Formula	System	Functional	Remark	Result
silanol-terminated SiO₂ (α-cristobalite, (101) face) with 4.9 single ≡Si–OH sites per nm²	C atom (bonded to H and 3 C; one of 3 alike) of intact adsorbed La(iPrCp)3, coverage 0.61 × 10¹⁴ cm⁻²	HSE06 ΔSCF on r2SCAN+rVV10 geometries	its lab check passed, but had no case like this	C 1s core-electron binding energy (CEBE) from the adsorbate-free substrate's vacuum level on a scale anchored to one measured line 290.11 eV
hydroxylated monoclinic HfO2(-111), with 2.3 terminal OH and 2.3 bridging OH per nm²	C atom (bonded to 3 H and Si; one of 3 alike) of intact adsorbed SiMe3(NMe2), coverage 0.76 per nm²	r2SCAN ΔSCF on r2SCAN+rVV10 geometries	its lab check passed, but had no case like this	C 1s core-electron binding energy (CEBE) from the adsorbate-free substrate's vacuum level on a scale anchored to one measured line 289.55 eV
bare (0001)-oriented ruthenium surface	C atom (bonded to 3 H and Al, and to Ru of the surface; one of 2 alike) of intact adsorbed AlMe2Cl, coverage 0.99 × 10¹⁴ cm⁻²	r2SCAN ΔSCF on r2SCAN+rVV10 geometries	its lab check passed, but had no case like this; at best metastable, as a reacted form is lower	binding energy E_b of the carbon 1s level with respect to the Fermi energy after calibration to one experimental line 283.40 eV
clean α-Al₂O₃(0001)	C atom (in C4H10AlO; bonded to H, O and 2 C) of reacted AlMe2(OiPr) (split into C4H10AlO (on Al and O) and CH3 (on Al)), coverage 0.73 × 10¹⁴ cm⁻²	HSE06 ΔSCF on r2SCAN+rVV10 geometries	its lab check passed, but had no case like this; other products may be lower	C 1s core-electron binding energy (CEBE) from the adsorbate-free substrate's vacuum level on a scale anchored to one measured line 292.14 eV